Simulation summary

[r2SCAN+rVV10] O2 on the siloxane-terminated α-quartz SiO2(0001) surface, non-dissociative adsorption, θ = 0.70 nm⁻² (remark: not checked against measurements): adsorption energy, defined as E(adsorbate/surface) − E(surface) − E(free adsorbate) = -0.12 eV
[DFT (r2SCAN)] cubic BAs (F-43m), vacancy of As, in its lowest form at each charge (remark: the same atoms are lower as another defect; not checked against measurements): relaxation volume ΔV_rel of the 0 charge state = -2.0 Å³, biaxial strain coefficient of the defect formation energy ((001) plane, tensile positive), lowest value over all orientations, charge state 0 = 9 meV/%, largest (most positive or least negative) strain derivative of the formation energy among defect orientations, (001) biaxial tension, q = 0 = 37 meV/%, rate of change of the formation energy with uniaxial-stress tensile strain along [110], q = 0, lowest value over orientations = -29 meV/%, maximum ∂E_form/∂ε over orientations, uniaxial tension along [110] with lateral relaxation, charge state 0 = 37 meV/%
[HSE06-D3(BJ)//r2SCAN+rVV10] amorphous WO3 surface bearing 4.1 OH groups per square nanometer, a model of the native oxide on W metal, full inhibitor layer of butanethiol (bound by BuSH + OH* → C4H9S* + H2O), 1.46 nm² supercell, coverage of 4.1 molecules/nm² (remark: r2SCAN+rVV10 missed its lab check on layers' densities and losses; one patch of a glass that a learned potential made; the full layer is unfavourable at 200 °C and 100 Pa; this layer may not form): average ΔE of reaction per molecule = 0.02 eV, reaction energy of putting back the most weakly held molecule = 0.11 eV
[DFT-PBEsol] Si(100)-(2×1), with one OH and one H on each dimer, and every OH on the same side of the row, band of the Hf-O stretch of O bonded to Hf and Si (mixed with the motion of the slab's own bonds; Si-O stretch of O bonded to Hf and Si; one mode per cell) at the reacting site after the step O-H* + HfCl4 → O-HfCl3* + HCl, 1.2 nm² cell (remark: the product may have lower forms; less sure, as it couples to atoms that were held): band position (harmonic approximation) = 471 cm-1
[DFT (r2SCAN)] amorphous InGaZnO4 (a-InGaZnO4), O atom (bonded to 2 In and 2 Ga; 3.41 Å from the defect) at an O vacancy (charge 0; the missing O was bonded to 3 In and 1 Zn; nearest metals In at 1.5 Å, In at 2.0 Å, In at 2.4 Å, Zn at 2.5 Å and Zn at 3.1 Å) (remark: not checked against measurements; a learned potential made the glass; with the core hole its sign may differ): O 1s binding energy shift without final-state effects, relative to the O average in the defect-free film = 0.28 eV, initial-state ΔBE(O 1s) vs. the same atom without the defect = 0.16 eV
[ωB97X-D3(BJ)] gas-phase reaction Rh(acac)(COD) + SiH2Cl2 → RhH(SiHCl2)(acac)(COD), acac: acetylacetonate, cod: 1,5-cyclooctadiene: q_Hirshfeld(Rh) in the first reactant = 0.34 e, R_Si–H (reacting bond in reactant 2) = 1.47 Å, MBO of the reacting Si–H bond in reactant 2 = 0.94, Hirshfeld charge at the Si center of the second reactant = 0.35 e
[optB88-vdW//r2SCAN+rVV10] amorphous Ta2O5 (4.7 OH/nm²) after the reaction Mo(CO)6 → Mo(CO)5* + CO, reaction Mo(CO)5* + H2 → Mo(CO)4(H2)* + CO, cell footprint 1.27 nm² (remark: not checked against measurements; one patch of a glass that a learned potential made; the adsorbed and transition states count from slightly different forms of the surface; the ligand could probably leave far faster unaided; the reference surface relaxed to a lower form; the saddle may be that of another motion; the slab has a lower form): ΔE‡ (from the adsorbed state) = 1.07 eV
[PBE0-D3(BJ)//ωB97X-D3(BJ)] the gas-phase dissociative electron attachment e⁻ + SiF3(O2CH) → SiF3 + O2CH⁻ (remark: not checked against measurements): thermodynamic energy threshold E_thr at 0 K = 1.79 eV
[scalar-relativistic r2SCAN] pair of neutral Cr and Os atoms in vacuum, lowest-energy electronic state found: HOMO energy at 0.3 Å = -4.50 eV, HOMO energy at 0.35 Å = -6.02 eV, HOMO energy at 0.4 Å = -4.79 eV, HOMO energy at 0.45 Å = -3.74 eV, HOMO energy at 0.5 Å = -3.61 eV, HOMO energy at 0.6 Å = -2.87 eV
[rev-vdW-DF2] elementary step Ti(NH)Cl2* → Ti(NH)Cl* + Cl* at the N/Ti-terminated (100) surface of TiN (remark: this method puts whole depositions too far uphill): reaction energy for separately adsorbed reactants and products = 0.94 eV
[DFT-PBEsol] GaP, substitutional As impurity at the Ga site, q = +2: d_As–P (4 nearest P) = 2.37 Å, stretching force constant between arsenic and each of its 4 nearest phosphorus atoms = 5.7 eV/Å²
[DFT-PBEsol] single Cu adatom on W(1 ML, pseudomorphic)/Mo(110) (remark: the same calculation in r2SCAN+rVV10 missed its lab check on metal adatoms; the added element's arrangement is assumed): adatom adsorption energy, E_ads = E(slab+atom) − E(slab) − E(atom) = -3.914 eV
[PBEsol + non-self-consistent spin-orbit coupling on rescaled r2SCAN geometries] cubic W (Im-3m, cubic), freestanding 0.22-nm-thick (110)-oriented thin film, 1 ML, T = 300 K, I ∥ [001] (remark: not checked against measurements): ballistic conductance per width G/W at -0.2 eV relative to the Fermi level = 8.96 G₀/nm, ballistic conductance per width G/W at -0.1 eV relative to the Fermi level = 9.13 G₀/nm, ballistic conductance per width G/W at +0.1 eV relative to the Fermi level = 9.25 G₀/nm, ballistic conductance per width G/W at +0.2 eV relative to the Fermi level = 9.17 G₀/nm
[rev-vdW-DF2//r2SCAN+rVV10] 4H-SiC(0001) with a monolayer of H (one on each outermost Si atom), etch step (*C)3SiH + Br(g) → (*C)3Si• + HBr(g) (Br• taking H), computational cell spanning 0.98 nm² in the surface plane (remark: r2SCAN+rVV10 missed its lab check on barriers; no saddle was found; on the hexagonally stacked one of this polytype's two terraces; semilocal DFT tends to lower or remove radicals' barriers): intrinsic activation barrier (referenced to the adsorbed reactants) = 0.57 eV
[optB86b-vdW] parallel-aligned 2L InSe under interlayer sliding from AbbA-BccB to AbbA-CaaC stacking, 1 GPa out-of-plane compression, bottom-to-top site notation, anions capitalized (remark: not checked against measurements; sensitive to the choice of valence shells): shear domain wall energy γDW from the Frenkel-Kontorova model = 0.802 eV/nm, formation energy of a tensile domain wall within the FK model = 1.331 eV/nm, domain wall width w_tensile (FK model) = 4.41 nm
[CCSD(T)//ωB97X-D3(BJ)] dipolar dissociation (DD) channel e⁻ + MgF(OH) → [OH]⁻ + [MgF]⁺ + e⁻ (gas phase) (remark: not checked against measurements): thermodynamic energy threshold E_thr at 0 K = 10.73 eV